DFT results

Q: What does r2SCAN+U+rVV10 give for Cu1 Mg3 O4 (I4/mmm)?
A: The strongest infrared line is 428 cm⁻¹, the strength of the strongest infrared line is 2179 km/mol per formula unit, the strength per volume of all the infrared lines is 65.61 km/mol per Å³, the share of the strongest infrared line in the strength of all is 45 % and the highest vibration at Γ, without the longitudinal shift is 545 cm⁻¹.

Task: estimate the r2SCAN+U+rVV10 result for Mg3 Ni1 O4 (Pm-3m).
Answer: strongest infrared line 421 cm⁻¹, strength of the strongest infrared line 2996 km/mol per formula unit, strength per volume of all the infrared lines 62.92 km/mol per Å³, share of the strongest infrared line in the strength of all 65 % and highest vibration at Γ, without the longitudinal shift 541 cm⁻¹

Task: estimate the r2SCAN meta-GGA result for Ag1 Al1 As2 K2 (Ibam).
Answer: strongest infrared line 259 cm⁻¹, strength of the strongest infrared line 534 km/mol per formula unit, strength per volume of all the infrared lines 8.21 km/mol per Å³, share of the strongest infrared line in the strength of all 43 % and highest vibration at Γ, without the longitudinal shift 344 cm⁻¹

Q: What does r2SCAN meta-GGA give for Ca6 Hf1 S8 (Fm-3m) (remark: with a line 97% as strong at 247 cm⁻¹)?
A: The strongest infrared line is 209 cm⁻¹.